Simulation summary

We ran r2SCAN+rVV10 on C32H28CuN4O8 (P-1) and found that its N 2p electron count per atom (filled states) is 3.7, its occupied N 2p band center relative to the valence band maximum is -4.42 eV, its H 1s electron count per atom (filled states) is 0.7, its occupied H 1s band center relative to the valence band maximum is -5.94 eV, its Cu 3d electron count per atom (filled states) is 9.3 and its occupied Cu 3d band center relative to the valence band maximum is -2.05 eV.
When Tl2SeCl2F4 (I4/mmm) is calculated with r²SCAN, the Tl 6s electron count per atom (filled states) is 2.0, the occupied Tl 6s band center relative to the valence band maximum is -2.97 eV, the Tl 6p electron count per atom (filled states) is 0.4, the occupied Tl 6p band center relative to the valence band maximum is -3.06 eV, the Se 4p electron count per atom (filled states) is 1.9 and the occupied Se 4p band center relative to the valence band maximum is -6.17 eV.
When TlMnVF6 (C2) is calculated with r2SCAN+U, the Tl 6s electron count per atom (filled states) is 1.9, the occupied Tl 6s band center relative to the valence band maximum is -3.18 eV, the Tl 6p electron count per atom (filled states) is 0.3, the occupied Tl 6p band center relative to the valence band maximum is -5.03 eV, the Mn 3d electron count per atom (filled states) is 5.1 and the occupied Mn 3d band center relative to the valence band maximum is -2.34 eV.
We ran r²SCAN on Ir4Zn5Ga (C2/m) and found that its Ga 4p electron count per atom (filled states) is 2.8 and its band center ε_4p − EF of occupied Ga states is -4.87 eV.
We ran r2SCAN+U+rVV10 on Rb2CuMnBr6 (I4/mmm) and found that its Br 4p electron count per atom (filled states) is 5.6 and its band center ε_4p − EF of occupied Br states is -2.45 eV.
We ran r²SCAN on Nb3Ru2Au (P4/mmm) and found that its Nb 4d electron count per atom (filled states) is 4.1, its band center ε_4d − EF of occupied Nb states is -2.76 eV, its Ru 4d electron count per atom (filled states) is 7.2, its band center ε_4d − EF of occupied Ru states is -3.23 eV, its Au 5d electron count per atom (filled states) is 9.5 and its band center ε_5d − EF of occupied Au states is -5.20 eV.
When Sc2MgS (R3m) is calculated with r²SCAN, the Sc 3d electron count per atom (filled states) is 2.0, the band center ε_3d − EF of occupied Sc states is -1.88 eV, the S 3p electron count per atom (filled states) is 4.7 and the band center ε_3p − EF of occupied S states is -5.43 eV.
When VMnNi6 (P4/mmm) is calculated with r²SCAN, the V 3d electron count per atom (filled states) is 3.9, the band center ε_3d − EF of occupied V states is -2.89 eV, the Mn 3d electron count per atom (filled states) is 5.6, the band center ε_3d − EF of occupied Mn states is -2.81 eV, the Ni 3d electron count per atom (filled states) is 8.8 and the band center ε_3d − EF of occupied Ni states is -2.24 eV.
When YSc2AlN (P4/mmm) is calculated with r²SCAN, the N 2p electron count per atom (filled states) is 4.2 and the band center ε_2p − EF of occupied N states is -4.30 eV.
When La4Pd3Sb8 (P-4m2) is calculated with r2SCAN+rVV10, the La 5d electron count per atom (filled states) is 2.2, the band center ε_5d − EF of occupied La states is -2.39 eV, the La 4f electron count per atom (filled states) is 0.2, the band center ε_4f − EF of occupied La states is -1.57 eV, the Pd 4d electron count per atom (filled states) is 9.3 and the band center ε_4d − EF of occupied Pd states is -3.30 eV.
We ran r²SCAN on Rb5TlF6 (C2/m) and found that its F 2p electron count per atom (filled states) is 5.8 and its occupied F 2p band center relative to the valence band maximum is -1.58 eV.
We ran r²SCAN on SrNiZn11 (C2/m) and found that its Ni 3d electron count per atom (filled states) is 9.1, its band center ε_3d − EF of occupied Ni states is -1.80 eV, its Zn 3d electron count per atom (filled states) is 10 and its band center ε_3d − EF of occupied Zn states is -7.64 eV.
When antiperovskite Ce3AlN (Pm-3m) is calculated with r²SCAN, the N 2p electron count per atom (filled states) is 3.8 and the band center ε_2p − EF of occupied N states is -3.55 eV.
When ScZr2Te4 (C2/m) is calculated with r2SCAN+rVV10, the Te 5p electron count per atom (filled states) is 4.5 and the band center ε_5p − EF of occupied Te states is -3.51 eV.
We ran r²SCAN on Y3Au4Al4 (Immm) and found that its Y 4d electron count per atom (filled states) is 2.1, its band center ε_4d − EF of occupied Y states is -2.50 eV, its Au 5d electron count per atom (filled states) is 9.5, its band center ε_5d − EF of occupied Au states is -5.54 eV, its Al 3p electron count per atom (filled states) is 2.4 and its band center ε_3p − EF of occupied Al states is -3.32 eV.
When Y4ZnInAl2 (R-3m) is calculated with r²SCAN, the In 5p electron count per atom (filled states) is 2.2, the band center ε_5p − EF of occupied In states is -2.31 eV, the Al 3p electron count per atom (filled states) is 2.3 and the band center ε_3p − EF of occupied Al states is -1.99 eV.
When TiIr5Al4 (P4/mmm) is calculated with r²SCAN, the Ti 3d electron count per atom (filled states) is 2.8, the band center ε_3d − EF of occupied Ti states is -2.70 eV, the Ir 5d electron count per atom (filled states) is 8.1, the band center ε_5d − EF of occupied Ir states is -3.73 eV, the Al 3p electron count per atom (filled states) is 2.2 and the band center ε_3p − EF of occupied Al states is -5.31 eV.
We ran r2SCAN+rVV10 on Cs2KMg2Br7 (I4/mmm) and found that its Cs 5p electron count per atom (filled states) is 6.0, its occupied Cs 5p band center relative to the valence band maximum is -6.70 eV, its K 3p electron count per atom (filled states) is 6.0, its occupied K 3p band center relative to the valence band maximum is -12.27 eV, its Br 4p electron count per atom (filled states) is 5.8 and its occupied Br 4p band center relative to the valence band maximum is -1.34 eV.
When CoNi14Ga (Amm2) is calculated with r²SCAN, the Ga 4p electron count per atom (filled states) is 2.8 and the band center ε_4p − EF of occupied Ga states is -4.61 eV.
When Ce3PN5 (I4/mcm) is calculated with r²SCAN, the N 2p electron count per atom (filled states) is 4.0 and the occupied N 2p band center relative to the valence band maximum is -3.68 eV.
When Pb2Ac2O7 (Fd-3m) is calculated with r²SCAN, the Pb 6s electron count per atom (filled states) is 1.0, the occupied Pb 6s band center relative to the valence band maximum is -6.60 eV, the Pb 6p electron count per atom (filled states) is 0.9, the occupied Pb 6p band center relative to the valence band maximum is -2.97 eV, the Ac 6d electron count per atom (filled states) is 1.0 and the occupied Ac 6d band center relative to the valence band maximum is -2.06 eV.
We ran r²SCAN on BaCuTiSe3 (Cmcm) and found that its Ba 5p electron count per atom (filled states) is 6.0, its occupied Ba 5p band center relative to the valence band maximum is -13.56 eV, its Cu 3d electron count per atom (filled states) is 9.7, its occupied Cu 3d band center relative to the valence band maximum is -2.59 eV, its Ti 3d electron count per atom (filled states) is 2.7 and its occupied Ti 3d band center relative to the valence band maximum is -2.08 eV.
When VSb3(PO4)6 (P1) is calculated with r2SCAN+U, the P 3p electron count per atom (filled states) is 1.0, the occupied P 3p band center relative to the valence band maximum is -7.30 eV, the O 2p electron count per atom (filled states) is 4.9 and the occupied O 2p band center relative to the valence band maximum is -4.96 eV.
We ran r²SCAN on Ba2Au6GeSb (C2/m) and found that its Ba 5p electron count per atom (filled states) is 6.0, its band center ε_5p − EF of occupied Ba states is -13.96 eV, its Au 5d electron count per atom (filled states) is 9.7, its band center ε_5d − EF of occupied Au states is -4.59 eV, its Ge 4s electron count per atom (filled states) is 1.7 and its band center ε_4s − EF of occupied Ge states is -8.74 eV.